DFT results

polar orthorhombic hafnia [Pca21, No. 29], W atom occupying a Hf lattice site, μ_tot(q = +1) = 1 μB, μ_tot(q = 0) = 2 μB
functional: HSE06 + one-dimensional multiphonon theory
remark: other routes probably dominate; such values missed their lab check badly, and real capture can be far faster
direct MPE electron capture cross section at room temperature (initial charge +1): 7.7e-21 cm²
direct MPE electron capture cross section at 150 K (initial charge +1): 2.5e-21 cm²
direct MPE electron capture cross section at 450 K (initial charge +1): 4.4e-20 cm²
nonradiative electron capture coefficient at room temperature, direct multiphonon emission, for a center initially in charge state +1: 6.5e-14 cm³/s
activation energy of the electron capture cross-section near 300 K, charge state +1: 0.09 eV

α-quartz silicon dioxide, Zr–S defect pair (Zr_Si–S_O), μ_tot(q = -1) = 1 μB, μ_tot(q = -2) = 0 μB
functional: r²SCAN
remark: it has rearranged away from the named sites; one vibration describes it poorly; from an extrapolated curve; such barriers missed their lab check, and real ones can be far lower
Marcus barrier height for electron trapping at the defect with charge -1: 0.38 eV
Marcus hole-capture barrier, q = -2: 2.00 eV